[MACE-MPA-0 (machine-learned potential)] TmInTe2 (space group R-3m): G_VRH = 18.94 GPa, Young's modulus (Voigt–Reuss–Hill average) = 45.98 GPa, elastic constant C11 = 53.78 GPa, elastic constant C12 = 9.21 GPa, elastic constant C13 = 15.32 GPa, elastic constant C33 = 54.16 GPa